{"compound": "brookite O2Ti", "system": "+1.6% uniaxial strain along [001], other dimensions held", "method": "r2SCAN", "remark": "without LO-TO splitting", "highest phonon wavenumber at q = 0 (without LO–TO splitting) [cm⁻¹]": 840, "experimental value": "unstrained O2Ti (rutile, P42/mnm): highest zone-centre phonon = 826 cm⁻¹ (Raman-active B2g mode)"}